{"formula": "GaTe", "case": "sheet, +3% uniaxial strain in its plane, at right angles to a shortest lattice vector", "xc": "WC", "ionization potential [eV]": 5.23}
{"formula": "SnO", "case": "sheet", "xc": "DFT (LDA)", "remark": "doubtful: it relaxed to a cell whose proportions differ from the given one's by over 8%", "ionization potential [eV]": 5.46}
{"formula": "Sn3S2Se4", "case": "freestanding sheet, strained -0.8% along both in-plane axes", "xc": "DFT-HSE06", "remark": "doubtful", "ionization potential [eV]": 6.41}
{"formula": "ZrSe2", "case": "freestanding sheet", "xc": "AM05", "ionization potential [eV]": 5.50}
{"formula": "GeYSbTe4", "case": "freestanding sheet", "xc": "DFT-r2SCAN", "remark": "doubtful", "ionization potential [eV]": 6.29}
{"formula": "WMoS4", "case": "freestanding sheet, ε_yy = +2%, other strain components zero, y in-plane and ⊥ shortest lattice vector", "xc": "MS2", "ionization potential [eV]": 5.92}
{"formula": "GaSe", "case": "freestanding sheet, strained -0.8% along both in-plane axes", "xc": "DFT-PBEsol", "ionization potential [eV]": 5.92}
{"formula": "HfPtSSe3", "case": "freestanding sheet", "xc": "DFT-PBE", "remark": "doubtful", "ionization potential [eV]": 5.38}
{"formula": "SnMgO2", "case": "freestanding sheet", "xc": "DFT-PBE", "ionization potential [eV]": 5.01}
{"formula": "W2Se3S", "case": "freestanding sheet", "xc": "PW91", "remark": "doubtful", "ionization potential [eV]": 5.46}
{"formula": "Pb2SSe", "case": "freestanding sheet, +1% in-plane uniaxial strain perpendicular to the shortest lattice vector", "xc": "DFT (LDA)", "remark": "doubtful", "ionization potential [eV]": 4.68}
{"formula": "HfSe2", "case": "freestanding sheet", "xc": "DFT-HSE06", "ionization potential [eV]": 5.96}